At the RPBE level, a Zr_Al substitutional defect at the Σ5 (310)[001] symmetric tilt GB in CuAl<sub>2</sub> (θ) (one solute atom per 0.91 nm²) (remark: not checked against measurements) shows a solute binding energy at the most stable site relative to a substitutional site in bulk CuAl<sub>2</sub>, negative if bound of -0.50 eV.